Relaxed structures from a DFT study of randomly placed Si vacancies in Co2Si (Pnma); 6.2 per 100 lattice sites, or 19% of the Si sites, begun with parallel moments

They can include metastable forms, forms that only their symmetry keeps from distorting, and reference structures, such as a clean host or a free molecule. Many lattices were held, and may come from another functional. Learned potentials proposed many of the starting structures, and made any amorphous part.

A periodic cell (128 Co and 52 Si atoms, net moment 76.5 μB), relaxed in PBEsol with the lattice free:
180
Lattice="-9.6217 -3.6767 -6.8231 -9.5452 3.6465 6.7355 -0.0151 10.9704 -6.7718" pbc="T T T"
Co -11.878 8.22 -11.775
Co -7.053 8.212 -11.662
Si -8.125 6.371 -10.82
Co -10.426 6.389 -10.663
Co -8.713 4.407 -9.85
Co -13.708 8.186 -9.738
Co -8.777 8.215 -9.734
Si -10.999 4.554 -9.477
Si -11.05 8.225 -9.538
Co -12.163 6.386 -8.738
Co -7.358 6.402 -8.617
Co -9.769 -0.828 -8.381
Co -9.774 2.743 -8.265
Co -9.75 6.384 -8.328
Co -9.748 9.981 -8.27
Co -4.923 10.036 -8.29
Co -14.545 6.319 -8.249
Co -4.987 6.381 -8.245
Si -8.609 0.922 -7.553
Si -13.334 4.515 -7.465
Si -8.628 4.587 -7.496
Si -8.501 8.149 -7.47
Si -13.377 8.198 -7.521
Co -15.831 8.267 -7.515
Co -6.192 8.259 -7.46
Co -11.383 0.853 -7.313
Co -6.359 4.553 -7.236
Co -11.043 4.748 -7.169
Co -11.066 8.054 -7.202
Co -8.042 -0.92 -6.394
Co -7.994 2.721 -6.362
Co -3.315 6.529 -6.414
Co -3.299 9.925 -6.416
Co -17.601 10.042 -6.407
Co -8.018 10.068 -6.353
Co -12.615 6.385 -6.328
Co -12.922 10.067 -6.264
Co -13.09 2.514 -6.223
Si -10.786 2.686 -6.159
Si -10.546 -0.937 -6.147
Si -5.746 2.729 -6.07
Si -15.487 6.415 -6.142
Si -5.904 6.422 -6.07
Si -15.33 10.037 -6.103
Si -10.656 10.082 -6.147
Si -5.749 10.054 -6.077
Si -1.018 10.073 -6.107
Co -8.271 6.309 -6.037
Co -9.491 0.919 -5.383
Co -14.258 4.602 -5.372
Co -14.226 8.195 -5.353
Co -9.445 8.287 -5.371
Co -9.448 -2.734 -5.319
Co -9.512 4.35 -5.274
Co -4.642 4.588 -5.253
Co -4.624 8.229 -5.294
Co -16.627 8.211 -5.052
Co -11.894 0.843 -4.962
Co -11.937 4.369 -4.952
Co -7.014 8.228 -5.026
Co -11.83 11.824 -4.951
Co -7.092 0.922 -4.852
Co -16.648 4.501 -4.94
Co -7.046 4.535 -4.874
Co -2.264 4.607 -4.887
Co -2.235 8.237 -4.867
Co -11.874 8.328 -4.929
Co -7.034 11.846 -4.923
Co -10.399 6.361 -4.276
Si -8.2 -0.927 -4.103
Si -3.374 2.743 -4.094
Si -8.327 2.751 -4.073
Si -12.972 6.374 -4.147
Si -3.349 6.407 -4.061
Si -3.405 10.08 -4.134
Si -13.015 -0.963 -4.049
Co -14.952 2.692 -3.96
Si -8.096 9.99 -4.025
Co -15.243 6.388 -3.915
Co -10.355 10.041 -3.886
Co -5.698 -1.072 -3.754
Co -10.529 -0.793 -3.807
Co -10.673 2.433 -3.814
Co -5.611 2.726 -3.799
Co -5.617 6.403 -3.835
Co -0.715 6.413 -3.848
Co -15.126 10.23 -3.788
Co -5.687 10.221 -3.733
Co -8.663 7.943 -3.155
Co -13.304 1.105 -3.1
Co -13.49 4.437 -3.062
Co -18.267 4.724 -3.095
Co -8.638 4.846 -3.109
Co -13.523 8.307 -3.052
Co -8.932 0.889 -2.966
Co -8.764 11.85 -2.985
Co -3.987 0.904 -2.939
Si -10.928 4.562 -2.875
Co -3.976 8.245 -2.929
Si -15.62 0.876 -2.78
Si -15.784 4.526 -2.803
Co -3.863 4.589 -2.778
Si -10.954 8.162 -2.813
Si -6.255 8.24 -2.773
Si -15.827 8.256 -2.836
Co -13.585 11.793 -2.816
Si -11.061 11.865 -2.779
Si -6.233 0.881 -2.703
Si -6.165 4.59 -2.677
Si -1.421 4.598 -2.712
Co -16.91 2.673 -2.07
Co -7.356 2.748 -1.96
Co -12.128 2.784 -1.99
Co -16.915 6.395 -1.973
Co -12.127 6.363 -2.029
Co -12.175 9.999 -2.011
Co -12.136 -0.989 -1.852
Co -7.339 -0.912 -1.905
Co -2.546 2.667 -1.909
Co -7.302 6.39 -1.871
Co -2.541 6.476 -1.787
Co -7.338 10.037 -1.823
Co -14.529 -0.848 -1.638
Co -14.532 2.711 -1.558
Co -9.727 2.827 -1.617
Co -14.503 6.381 -1.605
Co -9.767 6.396 -1.63
Co -9.756 10.048 -1.529
Co -9.721 13.621 -1.53
Co -4.937 2.837 -1.373
Co -4.914 6.355 -1.444
Si -18.204 0.892 -0.825
Si -13.355 0.904 -0.803
Si -8.588 0.943 -0.759
Si -13.434 4.555 -0.758
Si -8.59 4.579 -0.802
Si -8.63 8.222 -0.804
Co -11.061 0.932 -0.723
Si -3.755 0.922 -0.686
Si -13.415 8.216 -0.734
Si -8.49 11.842 -0.743
Co -1.446 0.935 -0.623
Co -15.947 0.895 -0.502
Co -15.904 4.545 -0.512
Co -11.153 4.566 -0.527
Co -11.154 8.215 -0.523
Co -6.366 8.211 -0.455
Co -11.317 11.877 -0.539
Co -6.279 1.046 -0.409
Co -6.312 4.406 -0.366
Co -12.786 2.721 0.377
Co -7.886 2.768 0.427
Co -3.222 2.814 0.399
Co -12.806 6.379 0.378
Co -8.037 6.39 0.401
Si -10.525 2.706 0.619
Si -10.537 6.374 0.624
Co -8.139 9.99 0.615
Si -15.331 2.715 0.677
Si -5.791 6.34 0.692
Si -10.573 10.063 0.66
Co -9.414 0.919 1.43
Co -9.419 4.542 1.428
Co -9.399 11.918 1.404
Co -14.167 0.925 1.487
Co -4.64 0.954 1.455
Co -4.706 4.26 1.457
Co -14.215 4.521 1.478
Co -9.437 8.154 1.474
Co -11.801 4.524 1.857
Co -7.039 4.604 1.968
Si -12.938 2.681 2.672
Si -8.164 2.735 2.678
Si -8.265 6.396 2.68
Co -5.749 2.557 2.88
Co -10.457 2.807 2.926
Co -10.527 6.279 2.928
Co -9.037 4.558 3.814
Co -12.065 2.822 4.821
Co -7.314 2.778 4.809

A periodic cell (128 Co and 52 Si atoms, net moment 76.3 μB), relaxed in PBEsol with the lattice free:
180
Lattice="-9.5774 -7.2995 0.0446 -9.5716 7.2919 0.0413 0.0631 0.003 -13.6306" pbc="T T T"
Co -3.152 -1.175 -13.253
Co -7.834 -4.405 -13.202
Co -7.997 -1.056 -13.177
Co -12.692 2.847 -13.181
Co -12.571 -4.57 -13.123
Co -12.707 -0.888 -13.101
Co -7.902 2.73 -13.148
Si -10.439 -0.968 -12.897
Si -5.656 -0.991 -12.925
Si -15.508 -0.864 -12.864
Si -10.442 2.746 -12.91
Si -5.639 2.761 -12.917
Co -17.951 -0.83 -12.706
Co -4.638 -2.984 -12.274
Co -9.452 -6.048 -12.217
Co -4.551 0.886 -12.152
Co -9.357 -2.863 -12.085
Co -14.172 -2.647 -12.09
Co -9.34 0.899 -12.096
Co -14.16 0.955 -12.025
Co -9.353 4.489 -12.039
Co -2.175 0.869 -11.782
Co -16.593 0.969 -11.797
Co -6.982 4.65 -11.768
Co -6.95 -2.754 -11.663
Co -11.752 0.913 -11.659
Co -6.96 0.877 -11.718
Co -11.739 4.491 -11.682
Co -11.774 -2.673 -11.64
Si -3.262 -0.946 -10.984
Co -10.2 6.434 -11.01
Si -12.887 -4.567 -10.899
Si -8.14 -4.561 -10.874
Si -8.079 -0.944 -10.873
Si -12.957 2.659 -10.863
Si -8.073 2.767 -10.883
Si -13.032 -0.824 -10.844
Co -10.469 -4.555 -10.728
Co -5.537 -0.932 -10.669
Co -5.578 2.757 -10.665
Co -10.332 -0.906 -10.622
Co -15.273 2.57 -10.628
Co -10.349 2.702 -10.613
Co -15.365 -0.603 -10.514
Co -18.183 0.678 -9.913
Co -3.943 -2.743 -9.828
Co -3.912 0.888 -9.792
Co -13.516 -2.741 -9.737
Co -8.7 0.92 -9.735
Co -8.56 4.702 -9.699
Co -8.633 -2.757 -9.554
Si -1.322 0.851 -9.557
Si -6.203 4.631 -9.553
Si -6.184 -2.765 -9.469
Si -6.176 0.908 -9.511
Si -10.841 4.626 -9.526
Si -10.92 -2.739 -9.444
Co -13.649 0.91 -9.395
Si -10.978 0.905 -9.432
Co -2.537 -0.933 -8.764
Co -7.289 -4.712 -8.744
Co -12.094 -4.585 -8.7
Co -12.117 -0.937 -8.681
Co -7.322 -0.89 -8.664
Co -16.894 -0.819 -8.653
Co -12.086 2.781 -8.701
Co -7.307 2.75 -8.692
Co -9.687 -4.647 -8.387
Co -9.707 6.371 -8.375
Co -14.515 -0.98 -8.251
Co -9.692 -0.918 -8.269
Co -4.93 -0.948 -8.292
Co -14.52 2.778 -8.287
Co -9.657 2.825 -8.29
Co -4.922 2.781 -8.289
Si -8.51 -6.409 -7.535
Si -3.763 -2.762 -7.513
Si -13.274 -2.729 -7.46
Si -8.605 0.926 -7.455
Si -3.815 0.922 -7.518
Co -15.73 0.903 -7.378
Co -6.554 -2.775 -7.26
Co -1.539 0.9 -7.278
Co -6.532 4.581 -7.253
Co -11.033 -2.774 -7.205
Co -11.227 0.917 -7.21
Co -6.315 0.918 -7.241
Co -11.1 4.567 -7.24
Co -8.051 -4.47 -6.428
Co -8.058 -1.006 -6.357
Co -3.203 -0.909 -6.374
Co -12.831 -0.766 -6.384
Co -12.85 2.556 -6.417
Co -8.04 2.822 -6.364
Co -12.75 -4.565 -6.305
Co -17.616 -1.02 -6.34
Si -10.457 -4.577 -6.073
Si -5.76 -0.952 -6.112
Si -10.504 -0.925 -6.072
Si -10.508 2.749 -6.09
Si -5.748 2.765 -6.095
Si -10.477 6.359 -6.1
Si -15.307 -0.901 -6.038
Si -15.307 2.704 -6.045
Co -9.381 -6.423 -5.288
Co -4.589 -2.767 -5.303
Co -14.181 -2.72 -5.283
Co -9.42 0.932 -5.272
Co -4.614 0.926 -5.294
Co -9.352 4.554 -5.264
Co -9.369 -2.75 -5.2
Co -14.171 0.885 -5.202
Co -6.982 -2.757 -4.87
Co -16.566 0.891 -4.936
Co -7.03 0.915 -4.902
Co -2.195 0.902 -4.899
Co -11.753 4.531 -4.892
Co -11.793 -2.715 -4.836
Co -11.784 0.911 -4.838
Co -6.973 4.565 -4.843
Si -8.124 -4.578 -4.123
Si -8.122 -0.937 -4.054
Si -3.297 -0.947 -4.108
Si -12.868 2.742 -4.08
Si -12.919 -4.556 -4.034
Si -17.627 -0.933 -3.956
Si -12.928 -0.913 -4.035
Si -8.098 2.766 -4.037
Co -10.382 -4.578 -3.754
Co -10.395 -0.908 -3.775
Co -5.58 -0.904 -3.843
Co -5.622 2.828 -3.786
Co -10.385 6.262 -3.766
Co -15.217 -1.032 -3.691
Co -15.144 2.72 -3.736
Co -10.404 2.838 -3.747
Co -8.732 -6.39 -2.912
Co -13.653 -2.74 -2.861
Co -3.882 -2.747 -2.864
Co -13.509 0.939 -2.85
Co -8.727 0.913 -2.92
Co -3.933 0.881 -2.94
Co -8.865 4.574 -2.867
Co -8.684 -2.766 -2.791
Si -6.194 -2.72 -2.663
Si -15.81 0.866 -2.66
Si -6.202 0.92 -2.694
Si -1.426 0.863 -2.699
Si -10.973 -2.745 -2.594
Si -10.992 0.947 -2.63
Co -7.32 -4.586 -1.878
Co -2.515 -0.976 -1.893
Co -7.271 2.784 -1.868
Co -12.079 -4.609 -1.831
Co -12.114 -0.927 -1.818
Co -7.316 -0.906 -1.847
Co -12.063 2.915 -1.809
Co -16.914 -0.874 -1.617
Co -4.877 2.662 -1.462
Co -9.686 -0.986 -1.426
Co -4.887 -1.039 -1.441
Co -14.525 -0.857 -1.359
Co -9.685 2.738 -1.445
Co -9.752 6.391 -1.444
Co -9.692 -4.514 -1.262
Co -14.467 3.07 -1.173
Si -3.701 0.82 -0.658
Si -8.562 0.881 -0.651
Si -8.486 -6.386 -0.632
Si -13.364 -2.742 -0.633
Si -13.368 0.974 -0.591
Co -6.229 4.536 -0.604
Si -8.556 4.627 -0.586
Co -6.564 -2.794 -0.398
Co -1.412 0.813 -0.353
Co -11.105 0.894 -0.386
Co -6.299 0.883 -0.42
Co -11.099 4.687 -0.444
Co -11.071 -2.896 -0.289
Co -15.737 1.152 -0.339

A periodic cell (128 Co and 52 Si atoms, net moment 75.7 μB), relaxed in PBEsol with the lattice free:
180
Lattice="-9.5729 -7.2942 0.0441 -9.5686 7.2886 0.0432 0.064 0.0008 -13.6238" pbc="T T T"
Co -7.826 -4.407 -13.196
Co -3.148 -1.176 -13.244
Co -7.996 -1.054 -13.17
Co -12.683 2.846 -13.173
Co -12.565 -4.571 -13.113
Co -12.703 -0.886 -13.094
Co -7.9 2.728 -13.141
Si -10.434 -0.969 -12.889
Si -5.657 -0.989 -12.916
Si -15.5 -0.864 -12.859
Si -10.437 2.744 -12.902
Si -5.636 2.76 -12.912
Co -17.942 -0.83 -12.699
Co -4.639 -2.984 -12.276
Co -9.447 -6.044 -12.212
Co -9.353 -2.864 -12.081
Co -14.166 -2.646 -12.084
Co -9.339 0.897 -12.09
Co -4.551 0.883 -12.149
Co -14.154 0.952 -12.018
Co -9.351 4.486 -12.027
Co -2.172 0.867 -11.775
Co -16.584 0.966 -11.789
Co -6.981 4.647 -11.759
Co -6.948 -2.754 -11.658
Co -11.743 0.912 -11.652
Co -6.956 0.877 -11.713
Co -11.736 4.489 -11.674
Co -11.77 -2.671 -11.633
Si -3.263 -0.946 -10.978
Co -10.191 6.43 -11.005
Si -12.881 -4.564 -10.894
Si -8.135 -4.561 -10.871
Si -8.076 -0.944 -10.867
Si -12.952 2.656 -10.857
Si -8.07 2.767 -10.876
Si -13.028 -0.823 -10.839
Co -10.465 -4.552 -10.724
Co -5.536 -0.934 -10.664
Co -5.578 2.756 -10.663
Co -10.326 -0.906 -10.619
Co -15.266 2.571 -10.626
Co -10.347 2.701 -10.609
Co -15.356 -0.602 -10.507
Co -18.172 0.676 -9.905
Co -3.939 -2.745 -9.825
Co -3.909 0.886 -9.785
Co -13.51 -2.738 -9.731
Co -8.693 0.917 -9.729
Co -8.556 4.695 -9.689
Co -8.627 -2.757 -9.553
Si -6.181 -2.766 -9.465
Si -1.32 0.848 -9.549
Si -6.175 0.907 -9.505
Si -10.837 4.625 -9.52
Si -6.201 4.629 -9.548
Si -10.913 -2.738 -9.436
Co -13.645 0.911 -9.387
Si -10.969 0.901 -9.426
Co -2.536 -0.932 -8.76
Co -7.285 -4.712 -8.744
Co -12.088 -4.582 -8.696
Co -12.111 -0.938 -8.677
Co -7.317 -0.892 -8.662
Co -7.302 2.747 -8.686
Co -12.082 2.777 -8.697
Co -16.886 -0.818 -8.647
Co -9.681 -4.642 -8.383
Co -9.702 6.368 -8.368
Co -9.688 -0.918 -8.264
Co -4.927 -0.949 -8.288
Co -14.514 2.777 -8.284
Co -9.653 2.822 -8.283
Co -4.919 2.779 -8.285
Co -14.508 -0.981 -8.242
Si -8.505 -6.406 -7.533
Si -3.763 -2.76 -7.513
Si -13.269 -2.729 -7.457
Si -8.598 0.925 -7.452
Si -3.812 0.92 -7.515
Co -15.726 0.903 -7.371
Co -6.548 -2.774 -7.26
Co -1.536 0.898 -7.277
Co -11.027 -2.77 -7.203
Co -11.223 0.917 -7.209
Co -6.31 0.916 -7.237
Co -11.096 4.564 -7.236
Co -6.528 4.577 -7.249
Co -8.047 -4.467 -6.424
Co -8.054 -1.007 -6.351
Co -3.202 -0.91 -6.368
Co -12.826 -0.765 -6.379
Co -12.845 2.554 -6.413
Co -8.034 2.823 -6.358
Co -12.745 -4.562 -6.3
Co -17.608 -1.018 -6.335
Si -10.452 -4.575 -6.068
Si -5.757 -0.952 -6.107
Si -10.499 -0.925 -6.069
Si -10.504 2.748 -6.084
Si -5.744 2.763 -6.09
Si -10.473 6.357 -6.093
Si -15.301 -0.899 -6.033
Si -15.302 2.703 -6.042
Co -9.378 -6.418 -5.287
Co -4.587 -2.764 -5.3
Co -14.175 -2.718 -5.28
Co -9.416 0.932 -5.269
Co -4.613 0.925 -5.29
Co -9.349 4.551 -5.261
Co -9.367 -2.748 -5.197
Co -14.166 0.886 -5.201
Co -6.979 -2.755 -4.866
Co -16.561 0.892 -4.932
Co -7.027 0.913 -4.899
Co -2.195 0.899 -4.894
Co -11.748 4.53 -4.885
Co -11.789 -2.715 -4.832
Co -11.779 0.913 -4.834
Co -6.972 4.561 -4.841
Si -8.12 -4.574 -4.123
Si -8.117 -0.935 -4.055
Si -3.295 -0.949 -4.106
Si -12.864 2.743 -4.079
Si -12.914 -4.553 -4.032
Si -17.62 -0.931 -3.953
Si -12.924 -0.911 -4.033
Si -8.096 2.766 -4.034
Co -10.377 -4.574 -3.751
Co -10.392 -0.907 -3.776
Co -5.579 -0.905 -3.839
Co -5.622 2.828 -3.785
Co -10.382 6.261 -3.761
Co -15.212 -1.032 -3.689
Co -15.14 2.721 -3.735
Co -10.401 2.836 -3.746
Co -8.727 -6.386 -2.91
Co -13.645 -2.737 -2.857
Co -3.88 -2.746 -2.859
Co -8.723 0.914 -2.917
Co -3.93 0.879 -2.934
Co -8.862 4.571 -2.86
Co -8.679 -2.764 -2.788
Co -13.501 0.938 -2.847
Si -6.191 -2.72 -2.656
Si -15.803 0.866 -2.656
Si -6.198 0.922 -2.693
Si -1.424 0.862 -2.695
Si -10.967 -2.746 -2.59
Si -10.987 0.948 -2.626
Co -7.315 -4.584 -1.877
Co -2.513 -0.976 -1.889
Co -7.27 2.78 -1.866
Co -12.072 -4.604 -1.828
Co -12.111 -0.926 -1.817
Co -7.313 -0.904 -1.844
Co -12.062 2.912 -1.809
Co -16.908 -0.871 -1.618
Co -4.872 2.657 -1.46
Co -9.682 -0.982 -1.426
Co -4.885 -1.04 -1.437
Co -14.517 -0.853 -1.358
Co -9.679 2.739 -1.443
Co -9.749 6.389 -1.438
Co -9.686 -4.51 -1.259
Co -14.462 3.071 -1.164
Si -3.698 0.819 -0.658
Si -8.561 0.883 -0.651
Si -8.481 -6.383 -0.633
Si -13.36 -2.74 -0.635
Si -13.363 0.978 -0.59
Co -6.225 4.536 -0.604
Si -8.553 4.625 -0.585
Co -6.564 -2.794 -0.397
Co -1.411 0.812 -0.35
Co -11.103 0.897 -0.385
Co -6.297 0.881 -0.42
Co -11.099 4.684 -0.444
Co -11.068 -2.893 -0.288
Co -15.731 1.152 -0.34
